According to a mean-field microkinetic model on optB88-vdW//rev-vdW-DF2 (worse than guessing on published processes), thermal ALD of Rh on Rh(111) from Rh(acac)(CO)2, then CH3OH (doses: 10 Pa for 2 s then 100 Pa for 10 s, with 5 s purges, acac: acetylacetonate) (remark: this model missed its lab check; the model has no sink for the precursor's carbon, so any that stays limits growth; saturation is unsure, as dense layers rebuild the surface; no growth of Rh, with solid C favoured; that may be false, as this functional puts deposition too far uphill; not yet steady) has a net Rh atom uptake per ALD cycle at 100 °C of 0.012 atoms/nm².